DFT results

Q: What does r²SCAN give for the HfN–Si(100) interface?
A: The interface energy is 1.31 J/m².

Q: What does r2SCAN+rVV10 give for Sb$_{2}$Te$_{2}$Se(0001) on Cd$_{2}$GeAs$_{4}$(100)?
A: The work of separation is 0.33 J/m², the shortest distance across is 2.69 Å and the interface dipole is -0.49 eV.